MS1 run on ZrNbO4 [I41md] finished: density of states within about 0.4 eV of the Fermi level = 0.479 states/eV per atom
r2SCAN run on Mg2Zn3SSe4(11-20) slab [R3m], 6.0 Å thick film finished: electron affinity = 3.24 eV
HSE06 run on In2SiS3 [P-1], two-dimensional (2D) nanosheet, 3 monolayers (remark: doubtful: the k-points may have missed a band edge, or a crossing of bands) finished: electron affinity = 2.72 eV
HSE06 run on LaAgAl4Ge2(10-10) slab [R-3m], 4.9 Å thick film finished: work function = 4.47 eV
HSE06 run on Ga3Al2NP4 [Cm] finished: formation energy = -0.53 eV per atom
r2SCAN+rVV10 run on 1T-TaS2 [P-3m1], Ta-site Ni, 1 of 9 replaced finished: density of states within about 0.4 eV of the Fermi level = 0.382 states/eV per atom, spin polarisation near the Fermi level = -3.31 %, net spin moment of the cell = 2.117 μB, largest spin moment on one atom = 1.333 μB
r2SCAN run on Ni3Bi2Te2, (001)-oriented film, about 12 Å thick, orientation given in the ordered crystal's axes, with antimony in place of the outermost bismuth finished: work function = 4.68 eV
rev-vdW-DF2 run on WMoPt4(110) slab [P4/mmm], 7.8 Å thick film finished: calculated band gap = 0.00 eV
v2-sregTM run on Zr2TiSnO8 [C222] finished: electron effective mass = 3.27 electron masses
PBEsol run on Ba3FeSb2O6(10-10) slab [P-3m1], 10.0 Å thick film (remark: not the ground state) finished: density of states within about 0.2 eV of the Fermi level = 0.321 states/eV per atom, spin polarisation near the Fermi level = -47.90 %, largest spin moment on one atom = 3.372 μB
HSE06 run on Tl2ReCl6 [Fm-3m] (remark: not the ground state) finished: lattice constant a = 10.07 Å, density = 5.251 g/cm³, mean distance to the nearest neighbour = 2.625 Å, shortest distance between two atoms = 2.356 Å
r2SCAN+D3(BJ)-ATM run on Sc2Ag3Ga2(110) slab [Cmmm], 12.0 Å thick film finished: density of states within about 0.2 eV of the Fermi level = 0.550 states/eV per atom